Computed values

HSEsol run on BaMg15Zn16Te32 [F222, No. 22] finished: net magnetic moment = 0.00 μB/atom
r2SCAN run on ScAl [Pbam, No. 55] finished: net magnetic moment = 0.00 μB/atom